DFT results

InGaZnO$_4$ in the amorphous phase, Ga atom (bonded to 4 O; 3.82 Å from the defect) at an O vacancy (charge +2; the missing O was bonded to 2 Ga and 1 Zn; nearest metals Zn at 1.9 Å, Ga at 2.1 Å, Ga at 2.7 Å, In at 3.6 Å and Ga at 3.8 Å) / DFT-r2SCAN (remark: not checked against measurements; a learned potential made the glass; includes a lasting rearrangement of the glass; without the cell's charged background, about 0.2 eV higher per unit of positive charge; with the core hole its sign may differ) / initial-state gallium 1s core-electron binding energy minus its mean value in the film without defects -0.13 eV / defect-induced initial-state shift in the Ga 1s binding energy of the same atom -0.11 eV